Calculated properties

Q: What does r²SCAN give for MnIr3 [Pm-3m, no. 221]?
A: The net magnetization is 0.00 μB per atom.